Calculated properties

At the EAM (force field) level, Ti2AgAu in Pmm2 (1 + 1 superlattice) shows a bulk modulus of 122 GPa. According to MACE-MPA-0 (machine-learned potential), Pt2Rh2CuAl3 in Pmm2 (2 + 2 superlattice) has a bulk modulus of 193 GPa. At the GGA-PBEsol level, LaBrClI in P-1 (2 + 2 superlattice) shows a bulk modulus of 30 GPa. At the GGA-PBEsol level, Ca6SnGeO2 in P4/mmm (1 + 1 superlattice) shows a bulk modulus of 61 GPa. At the PET-OMat-S (machine-learned potential) level, Ta4Mn3Fe in Pmmm shows a bulk modulus of 221 GPa. At the PET-OMat-S (machine-learned potential) level, LaAg2Al2 in I4/mmm shows a bulk modulus of 74 GPa. At the PET-MAD-S 1.6 (machine-learned potential) level, Cs2Cu2SSe in Amm2 shows a bulk modulus of 16 GPa. At the GAM level, rock-salt lead(II) selenide in Fm-3m shows a bulk modulus of 38 GPa. In the lab, it shows a bulk modulus of 54 GPa (clausthalite). According to PET-OMAD-S (machine-learned potential), Cu2AlInBr8 in C2 (1 + 1 superlattice) has a bulk modulus of 7 GPa. At the SevenNet-0 (machine-learned potential) level, BaSrNi2Sn2 in P21/m (2 + 2 superlattice) shows a bulk modulus of 29 GPa. According to GGA-PBEsol, Pt2Mo-type MoNi2 in Immm has a bulk modulus of 261 GPa. According to MACE-MPA-0 (machine-learned potential), LiHg2InSe2S2 in P-4 (2 + 2 superlattice) has a bulk modulus of 36 GPa. According to HSE, ordered PdAl0.5Ga0.5 in P4/mmm (2 + 2 superlattice) has a bulk modulus of 156 GPa. According to MACE-MPA-0 (machine-learned potential), TiNbCu4Al2 in P4/mmm (1 + 1 superlattice) has a bulk modulus of 138 GPa. At the GGA-PBEsol level, Zr2Si in P4/nmm shows a bulk modulus of 129 GPa. At the PET-MAD-S 1.6 (machine-learned potential) level, Cd3Hg3S4Se2 in P1 (1 + 1 superlattice) shows a bulk modulus of 53 GPa.